DFT results

formula; space group; case; method; remark; result
EuSrS₂ (europium strontium sulfide); P4/mmm; -; DFT-r2SCAN; -; "DOS near E_F (about ±0.2 eV) 0.265 states/eV per atom; Fermi velocity averaged over the Fermi surface 1.297 10⁵ m/s; electron spin polarization in an energy window around E_F 90.67 %; highest spin magnetic moment among all atomic sites 6.817 Bohr magnetons"
MnFeNi6; P4/mmm; +1.5% biaxial strain in the (100) plane; DFT-PBE; -; "DOS near E_F (about ±0.2 eV) 0.711 states/eV per atom; electron spin polarization in an energy window around E_F -43.48 %; highest spin magnetic moment among all atomic sites 3.311 Bohr magnetons; strain energy 3.376 meV per atom"
Ga2NP; R3m; -; SCAN; -; DOS near E_F (about ±0.2 eV) 0.058 states/eV per atom
PtNi₃Ga₄ intermetallic; R3; +1.5% equibiaxial strain in (0001); DFT (LDA); -; DOS near E_F (about ±0.2 eV) 0.338 states/eV per atom
In2GaP2Sb; P3m1; -; DFT-PBEsol; -; DOS near E_F (about ±0.2 eV) 0.091 states/eV per atom
Li₂ScTaRh₄ intermetallic; R-3m; -; DFT-PBEsol; -; DOS near E_F (about ±0.2 eV) 0.460 states/eV per atom
NbPtS₂Se₂; P-6m2; -; DFT-PBEsol; -; DOS near E_F (about ±0.2 eV) 0.674 states/eV per atom
GdNi intermetallic; Cmcm; -; DFT-PBE; -; "DOS near E_F (about ±0.2 eV) 0.797 states/eV per atom; Fermi velocity averaged over the Fermi surface 3.698 10⁵ m/s; electron spin polarization in an energy window around E_F -1.48 %; highest spin magnetic moment among all atomic sites 6.852 Bohr magnetons"
ZrN (zirconium nitride); P6₃/mmc; uniaxial [0001] strain of +1%, laterally clamped; AM05; -; DOS near E_F (about ±0.2 eV) 0.276 states/eV per atom
WMoC₂ (tungsten molybdenum carbide); P6₃/mmc; +0.75% equibiaxial strain in (0001); DFT-PBEsol; -; "DOS near E_F (about ±0.2 eV) 0.295 states/eV per atom; strain energy 2.856 meV per atom; half-trace of the in-plane stress tensor (compression negative) 5.806 GPa"
TiTaNbC₃ (titanium tantalum niobium carbide); I4mm; +0.5% axial strain in the [110] direction; DFT-PBE; -; "DOS near E_F (about ±0.2 eV) 0.334 states/eV per atom; strain energy 0.467 meV per atom; uniaxial stress (+ tensile, − compressive) 2.986 GPa"
Nb₃Sn intermetallic; Pm-3m; -; DFT-PBEsol; -; DOS near E_F (about ±0.2 eV) 1.029 states/eV per atom
NbSi3C2Ge2; Amm2; -; GFN1-xTB (tight binding); doubtful: it relaxed to a cell whose proportions differ from the given one's by over 8%; "DOS near E_F (about ±0.2 eV) 1.017 states/eV per atom; G_H 33.50 GPa; Young's modulus (Voigt–Reuss–Hill average) 91.08 GPa; Poisson's ratio (Hill) 0.359; longitudinal acoustic velocity (polycrystalline average) 5.882 km/s; shear sound speed (polycrystalline) 2.756 km/s"
FeCo₂Sn₃ intermetallic; Cmmm; -; DFT (LDA); -; "DOS near E_F (about ±0.2 eV) 1.086 states/eV per atom; electron spin polarization in an energy window around E_F -63.58 %; highest spin magnetic moment among all atomic sites 1.230 Bohr magnetons"
PtPdGeSi; P2₁/m; +1% equibiaxial strain in (001); DFT-PBE; -; "DOS near E_F (about ±0.2 eV) 0.275 states/eV per atom; strain energy 1.735 meV per atom; half-trace of the in-plane stress tensor (compression negative) 1.849 GPa"
CaSrSn₂Se₆ (calcium strontium tin selenide); Imm2; -; AM05; -; DOS near E_F (about ±0.2 eV) 0.172 states/eV per atom
WMoSi₂C₄; P3m1; +1% equibiaxial strain in (0001); DFT-PBEsol; -; "DOS near E_F (about ±0.2 eV) 0.378 states/eV per atom; strain energy 2.504 meV per atom; half-trace of the in-plane stress tensor (compression negative) 4.093 GPa"
half-Heusler MgCuSn; -; -; DFT-PBEsol; -; "DOS near E_F (about ±0.2 eV) 0.340 states/eV per atom; Fermi velocity averaged over the Fermi surface 9.979 10⁵ m/s; direction-averaged ω_p 7.039 eV; ρ × λ (directional average) 10.71 10⁻¹⁶ Ω m²"
InH₂F; P4/mmm; +0.75% axial strain in the [001] direction; DFT-PBEsol; -; "DOS near E_F (about ±0.2 eV) 0.069 states/eV per atom; strain energy 0.559 meV per atom; uniaxial stress (+ tensile, − compressive) 1.640 GPa"
VWCAs; R3m; -; RPBE; -; "DOS near E_F (about ±0.2 eV) 0.606 states/eV per atom; Fermi velocity averaged over the Fermi surface 3.020 10⁵ m/s"
V2RuCoSi2; R-3m; -; DFT-PBE; -; DOS near E_F (about ±0.2 eV) 0.960 states/eV per atom
Pb₂Si₃C₃Sn₂; R3m; -; r2SCAN+rVV10; -; DOS near E_F (about ±0.2 eV) 0.211 states/eV per atom
ZrTi₂NiSi₄ (zirconium titanium nickel silicide); Pm; +1.5% [100]/[010] shear strain; DFT-PBE; -; "DOS near E_F (about ±0.2 eV) 0.575 states/eV per atom; strain energy 0.706 meV per atom; τ 1.036 GPa"
MnP-type PtSi; -; 12 GPa; DFT-PBEsol; -; DOS near E_F (about ±0.2 eV) 0.221 states/eV per atom
Fe₄CoNi intermetallic; Amm2; +2.25% [010]/[100] shear strain; DFT-r2SCAN; -; "DOS near E_F (about ±0.2 eV) 0.682 states/eV per atom; electron spin polarization in an energy window around E_F -59.11 %; highest spin magnetic moment among all atomic sites 3.053 Bohr magnetons"
ThCu2Pb2; P4/nmm; on the lattice of ThCu2Sn2; r2SCAN+SOC; -; DOS near E_F (about ±0.2 eV) 0.218 states/eV per atom
Ti; Im-3m; -; DFT-PBE; -; "DOS near E_F (about ±0.2 eV) 2.454 states/eV per atom; Fermi velocity averaged over the Fermi surface 2.828 10⁵ m/s; highest spin magnetic moment among all atomic sites 0.000 Bohr magnetons"
InBSb₂; P-4m2; -; PBEsol+SOC; doubtful; DOS near E_F (about ±0.2 eV) 0.124 states/eV per atom
Ag₂HN; R3m; -; DFT-r2SCAN; -; "DOS near E_F (about ±0.2 eV) 0.154 states/eV per atom; Fermi velocity averaged over the Fermi surface 2.189 10⁵ m/s"
Ru₇Ag₃ intermetallic; P-6m2; constrained to the Ru₇Rh₃ lattice; DFT-PBEsol; -; DOS near E_F (about ±0.2 eV) 0.647 states/eV per atom
CaF2-type PtAl₂; -; -; DFT-PBE; -; "DOS near E_F (about ±0.2 eV) 0.398 states/eV per atom; Fermi velocity averaged over the Fermi surface 9.972 10⁵ m/s"
CoNiSi₂ (cobalt nickel silicide); Pmm2; -; DFT-r2SCAN; -; "DOS near E_F (about ±0.2 eV) 0.240 states/eV per atom; Fermi velocity averaged over the Fermi surface 5.252 10⁵ m/s; electron spin polarization in an energy window around E_F -27.55 %; highest spin magnetic moment among all atomic sites 0.538 Bohr magnetons"